First-principles data

At the ωB97M-V//ωB97X-D3(BJ) level, the splitting of Mo(CO)5(PH3)⁺ in vacuum into neutral Mo(CO)5 and the PH3 cation (remark: not checked against measurements; far from the other functionals) shows a fragmentation energy at 0 K of 3.74 eV.